compound	space group	case	functional	remark	result
Al₅P₄As	I4̄m2	-	ωB97X	doubtful: the k-mesh, or the interpolation on it, may be too coarse	theoretical smallest direct gap 7.778 eV
BaSiF₆	R3̄m	+1% uniaxial strain along [0001]	HSE06	-	theoretical smallest direct gap 9.985 eV; energy relative to the unstrained cell 0.409 meV/atom; uniaxial stress, positive in tension 0.962 GPa